Formula & Space group & Theory & Calculated minimum direct band gap [eV] & observed \\
\hline
cerussite (lead(II) carbonate) & #62 & HSE06 & 4.58 & band gap 4.4 eV \\